{"compound": "lead sulfide", "system": "atomically thin sheet, lattice parameters set to SnS values", "method": "HSE06@PBE", "electron affinity [eV]": 2.84}
{"compound": "Ag₃CuCo₂Sn₂", "space_group": "Amm2", "method": "DFT (r2SCAN)", "remark": "doubtful", "density of states within about 0.2 eV of the Fermi level [states/eV per atom]": 0.432}